DFT results

* wurtzite AlN [P63mc], Ga on Al's site next to O on N's site, in its lowest form at each charge: HSE06 (remark: not checked against measurements) relaxation volume (charge +1, Fermi level at the valence band top) 1.3 Å³, relaxation volume (charge +1, Fermi level at the conduction band bottom) 8.3 Å³, slope of the formation energy with tensile biaxial strain in the (001) plane (charge +1, Fermi level at the valence band top) 79 meV/%, slope of the formation energy with tensile strain under uniaxial stress along [100] (charge +1, Fermi level at the valence band top, minimum over orientations) 26 meV/%, slope of the formation energy with tensile strain under uniaxial stress along [100] (charge +1, Fermi level at the valence band top, maximum over orientations) 31 meV/%
* c-In2O3, Sn_In center, charge +1, on the In site with 6 O at 2.18 Å: r²SCAN (remark: such values missed their lab check, which had only other elements) initial-state In 3d binding-energy shift from the perfect crystal (mean over 6 atoms 3.4 Å from the defect's centre) 0.43 eV, initial-state In 3d binding-energy shift from the perfect crystal (mean over 3 atoms 3.8 Å from the defect's centre) 0.34 eV
* Si2=N• dangling bond near the Si3N4/polar Al0.25Ga0.75N interfaces, 4.8 Å into the amorphous Si3N4 from interface 2, the N face, (000-1), of Al0.25Ga0.75N against Si3N4, total charge 0, reaction: N• + H2 → N-H + H: LC-ωPBE (remark: one path at one site in one model; not checked against measurements) forward barrier 0.17 eV, reverse barrier 0.70 eV, reaction energy (final less initial state) -0.53 eV
* bare (110) face of tungsten, reaction SiH3(NiPr2) → SiH3* + NiPr2* (SiH3(NiPr2) = (diisopropylamino)silane) at a full inhibitor layer of butanethiol (bound by BuSH → C4H9* + S* + ½ H2; 2.7 per nm²), 1.48 nm² cell: optB88-vdW//r2SCAN+rVV10 (remark: not checked against measurements; the inhibitors move aside, over an unknown barrier) reaction energy (from the separated reactants to the adsorbed products) 0.24 eV
* 4H-SiC, V_Si–F_C center, in its lowest form at each charge: HSE06 (remark: not checked against measurements) relaxation volume (charge +1, Fermi level at the valence band top) 3.1 Å³, relaxation volume (charge +1, Fermi level at the conduction band bottom) 3.5 Å³, slope of the formation energy with tensile biaxial strain in the (001) plane (charge +1, Fermi level at the valence band top) -98 meV/%, slope of the formation energy with tensile strain under uniaxial stress along [100] (charge +1, Fermi level at the valence band top, minimum over orientations) -58 meV/%, slope of the formation energy with tensile strain under uniaxial stress along [100] (charge +1, Fermi level at the valence band top, maximum over orientations) -1 meV/%
* rutile TiO2 with 1 Ti replaced by Al and 1 O by F in a supercell of 8 formula units, lowest arrangement found, (101) film clamped to the lattice of IrO2, space group P1, the ideal rutile cell's axes, single domain at 0 K and fixed strain: LDA (remark: the same calculation in r2SCAN+rVV10 missed its lab check; for one orientation of the dopants; r2SCAN+rVV10 missed a lab check of how strain shifts anatase's soft mode; undoped rutile TiO2 comes out much too soft) polarization induced by 1 MV/cm (normal to the film, in the softer sense) 8.65 μC/cm², energy density stored at 1 MV/cm (normal to the film, in the softer sense) 4.34 J/cm³
* α-cristobalite SiO2(101) with 4.9 single silanols per nm², C atom (in C10H29N4Ta; bonded to 3 H and N; one of 6 alike) of reacted Ta(NtBu)(NMe2)3 (turned into C10H29N4Ta (with H2 from the slab, on O)), coverage 0.61 per nm²: r2SCAN ΔSCF on r2SCAN+rVV10 geometries (remark: its lab check passed, but had no case like this; other products may be lower) core-level C 1s binding energy (from the vacuum level of the adsorbate-free surface, calibrated to one measured line) 291.59 eV
* Ga-Zn-O in the amorphous phase (Ga:Zn at. ratio 2:1), Ga atom (bonded to 4 O at 1.83 to 1.87 Å), defect-free, quenched sample 2: r²SCAN (remark: such values missed their lab check; a learned potential made the glass) quadrupole coupling C_Q of ⁷¹Ga 16.1 MHz, field-gradient asymmetry η 0.72
* molybdenite (MoS2) [P63/mmc, #194], H_i–F_S center, 2H polytype, at the measured lattice, charge 0, Cs symmetry, atom: the defect's F, with 1 H, 2 Mo and 2 S as neighbours: r²SCAN single-atom (Einstein) wavenumber (stiffest axis, with all other atoms held) 354 cm-1, single-atom (Einstein) wavenumber (middle axis, with all other atoms held) 338 cm-1, single-atom (Einstein) wavenumber (softest axis, with all other atoms held) 314 cm-1
* adsorbed S atom on the bare (0001) surface of cobalt, coverage 1.19 per nm²: r2SCAN+rVV10 (remark: this method missed its lab check) adsorption energy (negative if bound) -5.28 eV
* the aqueous cleavage of the Zr-O bond of Zr(OH)2F-OZr(OH)3 (a cluster model of ZrO2) by HF2⁻, 3 further explicit waters, etchant at 1 mol/L, a path on which the metal first binds the new group: ωB97M-V/SMD//B3LYP-D4 (remark: this method missed its lab check; the metal has fewer neighbors than in many solids, so may react far more easily than its film; the metal may hold too few waters; ωB97M-V's barriers on metals are below measured ones; forms with a further bridge, which can be much lower, were left out) Gibbs energy barrier at 25 °C (largest rise from the reactants or any minimum reached first) 57.3 kJ/mol, log10 of the Eyring rate per bond in s⁻¹ (25 °C, 1 mol/L of etchant) 2.8
* amorphous Si4O5N2 network, one CH4 molecule: PBE0-D3(BJ) on r2SCAN+rVV10 geometries (remark: not checked against measurements; a learned potential made the glass) barrier to permeation (highest point of the easiest path through the glass, relative to the free gas, median over 5 cells) 2.73 eV, barrier to diffusion (highest point of the easiest path through the glass, relative to the lowest site, median over 5 cells) 2.65 eV
* low-density non-crystalline InGaZnO4 (mass density 5.53 g/cm³), O atom (bonded to 4 In; 3.38 Å from the defect) at an O vacancy (charge 0; the missing O was bonded to 2 In, 1 Ga and 1 Zn; nearest metals Ga at 1.4 Å, Zn at 1.6 Å, In at 2.5 Å, In at 2.9 Å and Ga at 3.1 Å): LAK on r2SCAN geometries (remark: such values missed their lab check; a learned potential made the glass) quadrupole coupling C_Q of ¹⁷O 2.47 MHz
* electron-attachment-induced cleavage of vapor-phase C2F3Br into neutral C2F3 and the atomic bromine anion, parent molecule: bromotrifluoroethylene: ωB97M-V//ωB97X-D3(BJ) (remark: not checked against measurements) thermochemical threshold energy at 0 K 0.25 eV
* Al [Fm-3m, #225], interstitial-substitutional H-S pair, with S replacing Al and displaced from the ideal lattice site,, 108-site supercell, 2.52 Å apart, sharing no host neighbours, H beside 3 Al, S beside 3 Al: PBEsol on rescaled r2SCAN geometries (remark: not checked against measurements; takes r2SCAN's k-mesh correction, which is too large for this functional; may include binding to the vacancy beside S) binding energy (positive if they attract) 0.292 eV
* NH2/NH-terminated amorphous Si3N4 (4.3 NH2/nm², 4.3 NH/nm²), reaction [C2H3O2]* + TiCl4 → Cl* + [C2H3O2]TiCl3 at a full inhibitor layer of acetic acid (bound by AcOH + NH2* → C2H3O2* + NH3; 4.3 per nm²), 1.16 nm² cell: r2SCAN+rVV10 (remark: one patch of a glass that a learned potential made; the slab has a lower form) reacting Ti-O distance at the transition state 2.56 Å, reacting Cl-Si distance at the transition state 3.59 Å, reacting Ti-Cl distance at the transition state 2.24 Å, reacting O-Si distance at the transition state 2.03 Å
* amorphous SiN:H network in which H makes up 20% of the atoms (Si44N62H26 cell), reaction Si-N + CH3OH → Si-OCH3 + H-N of one molecule with one Si-N bond, at one 1.76 Å bond picked as typical, with the attacked Si bonded to 4 N, and the leaving N to 3 Si at angles of 120° and 122° to the bond, in the product: r2SCAN+rVV10 (remark: the glass is a bond-switching model; the attacked bond doesn't fully break) distance from the attacked Si to the leaving N 1.92 Å, distance from the attacked Si to the molecule's O 1.76 Å, distance from the molecule's O to the transferred H 3.31 Å, distance from the leaving N to the transferred H 1.02 Å
* In5Bi3 [I4/mcm], r2SCAN structure: PBEsol + Boltzmann transport with a constant mean free path (remark: the same calculation in r2SCAN missed its lab check; without dispersion, so weakly bound layers or chains may lie too far apart; a component's sign depends on the scattering that is assumed; may not be converged) ordinary weak-field Hall coefficient at 295 K (negative if electron-like) (field along a) -3.31 ×10⁻¹⁰ m³/C, ordinary weak-field Hall coefficient at 295 K (negative if electron-like) (field along c) 0.091 ×10⁻¹⁰ m³/C, ordinary weak-field Hall coefficient at 295 K (negative if electron-like) (averaged over directions) -2.17 ×10⁻¹⁰ m³/C
* monoclinic (P21/c) HfO2 with V on 6.25% of the cation sites and N on 3.12% of the anion sites, stress-free, one quasi-random Hf30V2O62N2 cell: HSE06 (remark: not checked against measurements) shortest edge of the pseudocubic cell 5.124 Å, middle edge of the pseudocubic cell 5.144 Å, longest edge of the pseudocubic cell 5.302 Å
* AlCl* → Al* + Cl* step on the (110) surface of CoAl with mixed Al/Co termination: optB88-vdW//rev-vdW-DF2 (remark: the same calculation in rev-vdW-DF2 missed its lab check) activation barrier from the adsorbed reactant 1.00 eV, energy of the transition state relative to the gas-phase reactant -1.92 eV
* 2H-MoSe2 [P63/mmc, #194], P_i center: HSE06 (remark: a lower state may be missing; this method missed its lab check) transition level above valence band (0/-1) 0.37 eV, transition level below conduction band (0/-1) 1.05 eV
* Nb3P [P42/n, #86]: RPBE//rev-vdW-DF2 (remark: not checked against measurements) harmonic enthalpy of formation at 298 K (from solid Nb and black phosphorus) -0.659 eV/atom
* IrCl2* → IrCl* + Cl* on Ir(111): harmonic transition-state theory on r2SCAN+rVV10//rev-vdW-DF2 (remark: the same calculation in rev-vdW-DF2 missed its lab check on barriers; a bond is so stretched that an adsorbate may be little more than its pieces) log10 of the forward rate constant in s⁻¹ (200 °C) 9.7, log10 of the forward rate constant in s⁻¹ (300 °C) 10.2, log10 of the forward rate constant in s⁻¹ (400 °C) 10.6
* bare α-Al2O3(0001), N atom (bonded to 2 C and Si, and to Al of the surface; one of 2 alike) of intact adsorbed SiH(NMe2)3, coverage 0.73 per nm²: r2SCAN ΔSCF on r2SCAN+rVV10 geometries (remark: its lab check passed, but had no case like this) core-level N 1s binding energy (from the vacuum level of the adsorbate-free surface, calibrated to one measured line) 405.39 eV